Calculated properties

## tetragonal TaZn$_2$Al [P4/mmm, #123]
DFT (r2SCAN) results
ρ: 9.43 g/cc
energy above the lowest-energy combination of other phases: 43 meV/atom
E$_{coh}$ per atom: 3.83 eV per atom
D(E$_F$): 0.20 per eV per atom

## tetragonal Ni$_5$Si$_2$(101) surface [P4/mmm, #123], spin polarisation off
DFT (r2SCAN) results
electron work function: 4.4 eV